compound  space group  functional  θ$_{D}$ from elastic constants [K]
MoTa$_{3}$  #225  PET-MAD-S 1.6 (machine-learned potential)  245.9
Cd$_{4}$TeS$_{3}$  #215  PET-OMat-S (machine-learned potential)  194.2
Mo$_{2}$Si$_{3}$C$_{5}$  #44  PET-MAD-S 1.6 (machine-learned potential)  599.5
BiIn$_{2}$Ag$_{3}$O$_{6}$  #12  GGA-PBE  234.9
NbTaNa$_{2}$O$_{6}$  #5  SevenNet-l3i5 (machine-learned potential)  310.5
HgZn$_{2}$MgSe$_{4}$  #25  MACE-MPA-0 (machine-learned potential)  210.4
WHf$_{3}$O$_{8}$  #1  SevenNet-0 (machine-learned potential)  377.6
Ga$_{4}$PAs$_{2}$Sb  #8  PET-OMAD-S (machine-learned potential)  305.1
Sr$_{2}$SbVO$_{6}$  #6  PET-OMat-S (machine-learned potential)  350.1
ZnSnPAs  Cc  GGA-PBE  303.3
GaAlInYO$_{6}$  #146  MACE-MPA-0 (machine-learned potential)  531.2
Al$_{4}$NiIr$_{2}$Ru  #47  PET-OMat-S (machine-learned potential)  469.1